First-principles data

[SevenNet-0 (machine-learned potential)] monoclinic Pb3SnSeSTe2 (space group Cm): energy relative to the Pm ordering with 40% unlike pairs = -2.789 meV per atom